{"compound": "EuPtIn", "space_group": "Pnma", "method": "PBE+U", "formation energy from the elements [eV atom⁻¹]": -0.8}
{"compound": "rhombohedral AgIn2", "space_group": "R3m", "method": "PBE", "formation energy from the elements [eV atom⁻¹]": 0.0}
{"compound": "tetragonal CdPtSb3", "space_group": "I4mm", "method": "rVV10", "formation energy from the elements [eV atom⁻¹]": 0.1}
{"compound": "Sn6CO", "space_group": "P312", "method": "PBEsol", "formation energy from the elements [eV atom⁻¹]": 0.2}
{"compound": "orthorhombic GeO2Zn", "space_group": "Pmn21", "method": "PBE", "formation energy from the elements [eV atom⁻¹]": -1.1}
{"compound": "orthorhombic B2GaN4Sb", "space_group": "Amm2", "method": "LDA", "remark": "doubtful: it includes the strain energy of another functional's geometry", "formation energy from the elements [eV atom⁻¹]": -0.2}
{"compound": "orthorhombic GeHfSiZr", "space_group": "Pmmm", "method": "PBE", "formation energy from the elements [eV atom⁻¹]": -0.5}
{"compound": "monoclinic CHf2N3Ti6", "space_group": "C2/m", "method": "r2SCAN", "formation energy from the elements [eV atom⁻¹]": -1.3}
{"compound": "orthorhombic NbO10SbTa2", "space_group": "Amm2", "method": "PBE", "formation energy from the elements [eV atom⁻¹]": -2.3}
{"compound": "orthorhombic Ag2In2Se3Te", "space_group": "Fmm2", "method": "MACE-MPA-0 (machine-learned potential)", "formation energy from the elements [eV atom⁻¹]": -0.4}
{"compound": "tetragonal Al2NP", "space_group": "P-4m2", "method": "PET-OMAD-S (machine-learned potential)", "formation energy from the elements [eV atom⁻¹]": -0.8}
{"compound": "tetragonal FeMnNi6", "space_group": "P4/mmm", "method": "PBE", "formation energy from the elements [eV atom⁻¹]": -0.1}
{"compound": "Cd3SnS4", "space_group": "Pm-3m", "method": "PBEsol", "formation energy from the elements [eV atom⁻¹]": -0.5}
{"compound": "orthorhombic GeO6Zr2", "space_group": "Immm", "method": "SevenNet-0 (machine-learned potential)", "formation energy from the elements [eV atom⁻¹]": -2.5}
{"compound": "Fe2CoNi", "space_group": "P4/mmm", "method": "PBEsol", "formation energy from the elements [eV atom⁻¹]": 0.0}
{"compound": "tetragonal Gd2Mg9Os4Zn8", "space_group": "I-42m", "method": "PBE+U", "formation energy from the elements [eV atom⁻¹]": 0.0}
{"compound": "tetragonal Ge5SeTe4", "space_group": "I4/mmm", "method": "rev-vdW-DF2", "formation energy from the elements [eV atom⁻¹]": -0.2}
{"compound": "orthorhombic ClCsI2Sn", "space_group": "Pmmm", "method": "PBE+D3(BJ)", "formation energy from the elements [eV atom⁻¹]": -1.5}
{"compound": "CdIn2Se4", "space_group": "I-42m", "method": "PET-MAD-S 1.6 (machine-learned potential)", "formation energy from the elements [eV atom⁻¹]": -0.7}
{"compound": "trigonal Cu2LiNaTe2", "space_group": "P-3m1", "method": "PET-OMat-S (machine-learned potential)", "formation energy from the elements [eV atom⁻¹]": -0.5}
{"compound": "tetragonal Pb2SSe2Sn2Te", "space_group": "P4/mmm", "method": "PBE", "formation energy from the elements [eV atom⁻¹]": -0.4}
{"compound": "hexagonal SSeV2", "space_group": "P-6m2", "method": "r2SCAN+D3(BJ)-ATM", "formation energy from the elements [eV atom⁻¹]": -0.8}
{"compound": "trigonal Al3As2Sb", "space_group": "P3m1", "method": "MACE-MPA-0 (machine-learned potential)", "formation energy from the elements [eV atom⁻¹]": -0.3}
{"compound": "GeC", "space_group": "P-6m2", "method": "MACE-MPA-0 (machine-learned potential)", "formation energy from the elements [eV atom⁻¹]": 1.6}